Computed values

## LiFeSe₂ (No. 160)
r²SCAN+rVV10 results
theoretical band gap: 0.72 eV

## Ta2Nb3As2P3 (P63/mmc)
r²SCAN results
shear modulus: 115 GPa
Young's modulus: 288 GPa

## ZrPbGeTe (P4/nmm)
r²SCAN results
formation energy: -0.62 eV/atom

## SrHg (Fd-3m)
r²SCAN results
theoretical band gap: 0.00 eV

## CsScI₃ (No. 194)
r²SCAN+rVV10 results
volume: 39.9 Å³/atom

## GaOF (P41212)
r²SCAN results
formation energy: -2.44 eV/atom

## BaFe₂O₂S₂ (No. 53), transition: Néel
PBE force theorem results
Curie-Weiss temperature by the force theorem: -2015 K
magnon bandwidth by the force theorem: 353 meV
magnon speed by the force theorem: 121.1 km/s

## Na₃ScIr₂O₉ (No. 164)
r²SCAN results
formation energy: -1.60 eV/atom

## LiRuGe (No. 129)
GGA-PBE results
largest atomic moment: 0.26 μB
magnetisation: 0.07 T
size of the spin polarisation at Fermi level: 0.0 %
lead of parallel spins over the best other order: 0.4 meV per magnetic atom

## HB₃O₅ (No. 4)
GGA-PBE results
formation energy: -2.05 eV/atom

## Zr₃Nb₆Ga (No. 123)
GGA-PBE results
bulk modulus: 131 GPa

## SrCr₂O₄ (No. 63)
r²SCAN+U results
largest atomic moment: 2.40 μB
magnetisation: 0.00 T
lead of parallel spins over the best other order: -38 meV per magnetic atom

## SnGe₂N₄ (No. 82)
r²SCAN results
formation energy: 0.07 eV/atom

## Ba₃Dy₄O₉ (No. 167)
r²SCAN results
remark: 4f moments left out
magnetic moment: 0.00 μB/atom

## WRePt₂ (No. 63)
r²SCAN results
volume: 15.0 Å³/atom

## La₂BiAs (No. 166)
r²SCAN results
volume: 33.2 Å³/atom